Computed values

amorphous oxide of Ga and Zn in the atomic ratio 2:1, O atom (bonded to 2 Ga and 2 Zn; 3.51 Å from the defect) at an O vacancy with one H 3.0 Å away (charge -1; as H on metal; the missing O was bonded to 2 Ga and 2 Zn; the metals nearest to the vacant site are Ga at 1.1 Å, Ga at 1.7 Å, Zn at 2.5 Å, Ga at 3.2 Å and Zn at 3.4 Å)
functional: r2SCAN meta-GGA
remark: such values missed their lab check; a learned potential made the glass; metals trap two of the electrons; includes a lasting rearrangement of the glass; the sign means little, as η is near 1
electric quadrupole coupling constant C_Q of the O-17 nucleus: -2.37 MHz
electric-field-gradient (EFG) asymmetry η: 0.96

amorphous mixed oxide of indium, gallium and zinc in the atomic proportions 4:1:1, O atom (neighbours Ga at 1.88 Å (which has 4 O), Ga at 1.96 Å (4 O), Zn at 2.15 Å (3 O), In at 2.16 Å (5 O); 2.33 Å from the defect) at an O vacancy (charge 0; the missing O was bonded to 2 In, 1 Ga and 1 Zn; nearest metals Zn at 1.7 Å, Ga at 2.0 Å, In at 2.4 Å, In at 2.6 Å and Ga at 3.2 Å)
functional: r2SCAN meta-GGA
remark: such values missed their lab check; a learned potential made the glass
electric quadrupole coupling constant C_Q of the O-17 nucleus: 2.61 MHz
electric-field-gradient (EFG) asymmetry η: 0.36

amorphous oxide of In and Zn in the atomic ratio 2:1, O atom (bonded to 2 In and 2 Zn; 3.70 Å from the defect) at interstitial H (charge -1; as H on metal; nearest metals Zn at 1.6 Å, Zn at 2.2 Å, Zn at 2.7 Å, In at 2.8 Å and Zn at 3.0 Å)
functional: LAK on r2SCAN geometries
remark: such values missed their lab check; a learned potential made the glass; usually not the lowest form at this charge; includes a lasting rearrangement of the glass
electric quadrupole coupling constant C_Q of the O-17 nucleus: -2.34 MHz

amorphous oxide of In and Zn in the atomic ratio 5:1, O atom (bonded to 4 In; 3.48 Å from the defect) at interstitial H (charge +1; as a hydroxyl; nearest metals In at 2.6 Å, In at 2.7 Å, In at 2.7 Å, In at 2.8 Å and In at 2.8 Å)
functional: r2SCAN meta-GGA
remark: such values missed their lab check; a learned potential made the glass; the sign means little, as η is near 1
electric quadrupole coupling constant C_Q of the O-17 nucleus: -1.86 MHz
electric-field-gradient (EFG) asymmetry η: 0.94

amorphous In-Ga-Zn oxide (In:Ga:Zn = 2:3:1), O atom (bonded to 1 In, 2 Ga and 1 Zn; 3.44 Å from the defect) at interstitial H (charge -1; as H on metal; nearest metals Zn at 1.6 Å, Ga at 1.7 Å, Ga at 3.2 Å, Ga at 3.5 Å and Zn at 3.6 Å)
functional: r2SCAN meta-GGA
remark: such values missed their lab check; a learned potential made the glass; usually not the lowest form at this charge
electric quadrupole coupling constant C_Q of the O-17 nucleus: 4.95 MHz
electric-field-gradient (EFG) asymmetry η: 0.46

amorphous oxide of In and Ga in the atomic ratio 2:1, O atom (neighbours In at 2.08 Å (which has 5 O), In at 2.09 Å (5 O), In at 2.24 Å (6 O); 2.63 Å from the defect) at an O vacancy (charge +2; the missing O was bonded to 2 In and 1 Ga; nearest metals Ga at 2.1 Å, In at 2.3 Å, In at 2.4 Å, In at 3.4 Å and In at 3.6 Å)
functional: HSE06 on r2SCAN geometries
remark: such values missed their lab check; a learned potential made the glass
electric quadrupole coupling constant C_Q of the O-17 nucleus: 5.39 MHz
electric-field-gradient (EFG) asymmetry η: 0.69

amorphous mixed oxide of indium, gallium and zinc in the atomic proportions 1:2:1, O atom (bonded to 2 Ga and 2 Zn at 1.95 to 2.03 Å), defect-free, quenched sample 8
functional: LAK on r2SCAN geometries
remark: such values missed their lab check; a learned potential made the glass
electric quadrupole coupling constant C_Q of the O-17 nucleus: -2.22 MHz

amorphous mixed oxide of indium, gallium and zinc in the atomic proportions 3:2:1, O atom (bonded to 2 In and 1 Ga; 1.63 Å from the defect) at interstitial H (charge +1; as a hydroxyl; nearest metals In at 2.6 Å, In at 2.6 Å, Ga at 2.6 Å, Ga at 2.7 Å and In at 3.0 Å)
functional: LAK on r2SCAN geometries
remark: such values missed their lab check; a learned potential made the glass
electric quadrupole coupling constant C_Q of the O-17 nucleus: 2.79 MHz

amorphous In-Ga-Zn oxide (In:Ga:Zn = 1:4:1), O atom (bonded to 2 Ga and 1 Zn at 1.86 to 1.92 Å), defect-free, quenched sample 4
functional: LAK on r2SCAN geometries
remark: such values missed their lab check; a learned potential made the glass
electric quadrupole coupling constant C_Q of the O-17 nucleus: 4.96 MHz

amorphous In-Zn oxide (In:Zn = 1:1), O atom (bonded to 1 In and 3 Zn at 1.89 to 2.21 Å), defect-free, quenched sample 5
functional: LAK on r2SCAN geometries
remark: such values missed their lab check; a learned potential made the glass
electric quadrupole coupling constant C_Q of the O-17 nucleus: 2.19 MHz

amorphous oxide of In and Ga in the atomic ratio 3:1, O atom (bonded to 3 In and 1 Ga; 3.32 Å from the defect) at interstitial H (charge +1; as a hydroxyl; nearest metals In at 2.7 Å, In at 2.7 Å, In at 2.8 Å, Ga at 3.1 Å and In at 3.5 Å)
functional: r2SCAN meta-GGA
remark: such values missed their lab check; a learned potential made the glass
electric quadrupole coupling constant C_Q of the O-17 nucleus: 2.80 MHz
electric-field-gradient (EFG) asymmetry η: 0.52

amorphous mixed oxide of indium, gallium and zinc in the atomic proportions 2:1:2, O atom (bonded to 2 In and 2 Zn; 2.67 Å from the defect) at an O vacancy (charge 0; the missing O was bonded to 2 In and 1 Zn; nearest metals In at 1.9 Å, Zn at 2.3 Å, Zn at 2.6 Å, In at 2.7 Å and Zn at 3.2 Å)
functional: HSE06 on r2SCAN geometries
remark: such values missed their lab check; a learned potential made the glass; it may ionize in a larger cell
electric quadrupole coupling constant C_Q of the O-17 nucleus: 3.45 MHz

amorphous oxide of In and Zn in the atomic ratio 1:5, O atom (bonded to 2 In and 2 Zn; 3.11 Å from the defect) at interstitial H (charge -1; as H on metal; nearest metals Zn at 1.6 Å, In at 1.9 Å, Zn at 2.2 Å, Zn at 3.1 Å and In at 3.2 Å)
functional: r2SCAN meta-GGA
remark: such values missed their lab check; a learned potential made the glass; usually not the lowest form at this charge; includes a lasting rearrangement of the glass
electric quadrupole coupling constant C_Q of the O-17 nucleus: 2.25 MHz
electric-field-gradient (EFG) asymmetry η: 0.40

amorphous oxide of In and Ga in the atomic ratio 1:5, O atom (bonded to 1 In and 3 Ga at 1.82 to 2.28 Å), defect-free, quenched sample 7
functional: LAK on r2SCAN geometries
remark: such values missed their lab check; a learned potential made the glass; the sign means little, as η is near 1
electric quadrupole coupling constant C_Q of the O-17 nucleus: -4.08 MHz

amorphous form of In₂O₃, O atom (bonded to 4 In; 3.18 Å from the defect) at interstitial H (charge +1; as a hydroxyl; nearest metals In at 2.6 Å, In at 2.6 Å, In at 2.6 Å, In at 2.7 Å and In at 2.8 Å)
functional: HSE06 on r2SCAN geometries
remark: such values missed their lab check; a learned potential made the glass
electric quadrupole coupling constant C_Q of the O-17 nucleus: 1.47 MHz

amorphous mixed oxide of indium, gallium and zinc in the atomic proportions 3:1:2, O atom (bonded to 2 In and 2 Zn; to 2 In and 1 Zn without the defect; 2.86 Å from the defect) at an O vacancy holding one H (charge -1; as H on metal; the missing O was bonded to 1 In, 1 Ga and 2 Zn; nearest metals Ga at 2.0 Å, Zn at 2.1 Å, Zn at 2.1 Å, In at 2.5 Å and Ga at 3.3 Å)
functional: HSE06 on r2SCAN geometries
remark: such values missed their lab check; a learned potential made the glass; it may ionize in a larger cell; metals trap two of the electrons, and in HSE06 such forms are almost never as stable as charge +1
electric quadrupole coupling constant C_Q of the O-17 nucleus: 2.48 MHz

amorphous oxide of Ga and Zn in the atomic ratio 5:1, O atom (bonded to 3 Ga at 1.85 to 1.90 Å), defect-free, quenched sample 5
functional: r2SCAN with semicore states
remark: such values missed their lab check; a learned potential made the glass
electric quadrupole coupling constant C_Q of the O-17 nucleus: 4.49 MHz

amorphous mixed oxide of indium, gallium and zinc in the atomic proportions 2:1:3, O atom (bonded to 1 In and 3 Zn at 1.92 to 2.37 Å), defect-free, quenched sample 7
functional: LAK on r2SCAN geometries
remark: such values missed their lab check; a learned potential made the glass
electric quadrupole coupling constant C_Q of the O-17 nucleus: 3.51 MHz

amorphous form of InGaZnO₄, O atom (bonded to 1 In, 1 Ga and 1 Zn; 2.66 Å from the defect) at an O vacancy (charge +2; the missing O was bonded to 1 In and 2 Zn; nearest metals Zn at 2.0 Å, In at 2.2 Å, Zn at 2.4 Å, Ga at 2.7 Å and Ga at 2.7 Å)
functional: LAK on r2SCAN geometries
remark: such values missed their lab check; a learned potential made the glass
electric quadrupole coupling constant C_Q of the O-17 nucleus: 5.41 MHz

amorphous mixed oxide of indium, gallium and zinc in the atomic proportions 10:1:1, O atom (bonded to 3 In; to 4 In without the defect; 3.11 Å from the defect) at interstitial H (charge +1; as a hydroxyl; nearest metals In at 2.7 Å, In at 2.7 Å, In at 2.9 Å, Zn at 3.1 Å and In at 3.1 Å)
functional: HSE06 on r2SCAN geometries
remark: such values missed their lab check; a learned potential made the glass
electric quadrupole coupling constant C_Q of the O-17 nucleus: 4.10 MHz

amorphous mixed oxide of indium, gallium and zinc in the atomic proportions 3:1:1, O atom (bonded to 3 In and 1 Zn; 2.66 Å from the defect) at an O vacancy holding one H (charge +1; as H on metal; the missing O was bonded to 3 In and 1 Zn; nearest metals In at 2.1 Å, In at 2.2 Å, Zn at 2.6 Å, In at 2.7 Å and Zn at 2.9 Å)
functional: HSE06 on r2SCAN geometries
remark: such values missed their lab check; a learned potential made the glass
electric quadrupole coupling constant C_Q of the O-17 nucleus: -1.28 MHz

amorphous form of Ga₂O₃, O atom (neighbours Ga at 1.86 Å (which has 5 O), Ga at 1.88 Å (4 O), Ga at 2.01 Å (4 O); 2.1 Å from the defect) at an O vacancy (charge +2; the missing O was bonded to 3 Ga; nearest metals Ga at 1.9 Å, Ga at 2.2 Å, Ga at 2.9 Å, Ga at 3.0 Å and Ga at 3.2 Å)
functional: LAK on r2SCAN geometries
remark: such values missed their lab check; a learned potential made the glass; includes a lasting rearrangement of the glass
electric quadrupole coupling constant C_Q of the O-17 nucleus: 4.97 MHz
electric-field-gradient (EFG) asymmetry η: 0.50

amorphous oxide of Ga and Zn in the atomic ratio 1:2, O atom (bonded to 4 Zn; 3.83 Å from the defect) at an O vacancy with one H 3.8 Å away (charge -1; as H on metal; the missing O was bonded to 2 Ga and 1 Zn; the metals nearest to the vacant site are Zn at 1.7 Å, Ga at 1.8 Å, Zn at 2.1 Å, Zn at 2.4 Å and Zn at 2.8 Å)
functional: r2SCAN meta-GGA
remark: such values missed their lab check; a learned potential made the glass; metals trap two of the electrons, and in HSE06 such forms are almost never as stable as charge +1
electric quadrupole coupling constant C_Q of the O-17 nucleus: 2.53 MHz
electric-field-gradient (EFG) asymmetry η: 0.29

amorphous oxide of In and Ga in the atomic ratio 1:2, O atom (bonded to 2 In and 1 Ga; 3.49 Å from the defect) at interstitial H (charge +1; as a hydroxyl; nearest metals Ga at 2.5 Å, Ga at 2.6 Å, Ga at 2.8 Å, Ga at 2.9 Å and In at 3.1 Å)
functional: r2SCAN meta-GGA
remark: such values missed their lab check; a learned potential made the glass; includes a lasting rearrangement of the glass
electric quadrupole coupling constant C_Q of the O-17 nucleus: 6.24 MHz
electric-field-gradient (EFG) asymmetry η: 0.29

amorphous Ga-Zn oxide (Ga:Zn = 1:1), O atom (bonded to 4 Zn at 1.91 to 2.03 Å), defect-free, quenched sample 4
functional: r2SCAN with semicore states
remark: such values missed their lab check; a learned potential made the glass; the sign means little, as η is near 1
electric quadrupole coupling constant C_Q of the O-17 nucleus: -2.43 MHz

amorphous mixed oxide of indium, gallium and zinc in the atomic proportions 5:1:6, O atom (neighbours Zn at 2.00 Å (which has 4 O), Zn at 2.06 Å (5 O), Zn at 2.06 Å (4 O), In at 2.14 Å (5 O); 3.92 Å from the defect) at an O vacancy holding one H (charge +1; as H on metal; the missing O was bonded to 1 In and 2 Zn; nearest metals Zn at 1.9 Å, Zn at 2.0 Å, In at 2.3 Å, Zn at 2.8 Å and Zn at 3.1 Å)
functional: LAK on r2SCAN geometries
remark: such values missed their lab check; a learned potential made the glass; includes a lasting rearrangement of the glass
electric quadrupole coupling constant C_Q of the O-17 nucleus: 3.49 MHz
electric-field-gradient (EFG) asymmetry η: 0.78

amorphous oxide of In and Zn in the atomic ratio 1:2, O atom (neighbours Zn at 1.90 Å (which has 4 O), Zn at 1.92 Å (4 O), Zn at 1.96 Å (4 O), Zn at 2.16 Å (4 O); 3.8 Å from the defect) at an O vacancy holding one H (charge -1; as H on metal; the missing O was bonded to 2 In and 2 Zn; nearest metals Zn at 1.9 Å, In at 1.9 Å, Zn at 2.4 Å, In at 2.6 Å and Zn at 3.0 Å)
functional: LAK on r2SCAN geometries
remark: such values missed their lab check; a learned potential made the glass; it may ionize in a larger cell; metals trap two of the electrons, and in HSE06 such forms are almost never as stable as charge +1
electric quadrupole coupling constant C_Q of the O-17 nucleus: 2.91 MHz
electric-field-gradient (EFG) asymmetry η: 0.53

amorphous mixed oxide of indium, gallium and zinc in the atomic proportions 1:1:2, O atom (bonded to 1 Ga and 3 Zn; 3.42 Å from the defect) at interstitial H (charge +1; as a hydroxyl; nearest metals Zn at 2.4 Å, Zn at 2.6 Å, Ga at 2.6 Å, In at 2.8 Å and Ga at 2.8 Å)
functional: LAK on r2SCAN geometries
remark: such values missed their lab check; a learned potential made the glass
electric quadrupole coupling constant C_Q of the O-17 nucleus: 3.48 MHz